Simulation summary

r2SCAN+D4 predicts that SrMg2P2O8 (R-3, rhombohedral) has a computed minimum direct energy gap of 6.455 eV.
HSE06 hybrid DFT gives CsMgZn3P3 (Pmm2) a computed minimum direct energy gap of 1.296 eV and a harmonic mean of the directional hole effective masses of 0.439 mₑ.
DFT-LDA predicts that Na2Li2CaP2 (R-3m) (-2.4% uniaxial strain along [1-100], other dimensions held) has a computed minimum direct energy gap of 1.395 eV.
HSE06 hybrid DFT predicts that BeZnSe2 (I-42d, tetragonal) has a computed minimum direct energy gap of 3.636 eV.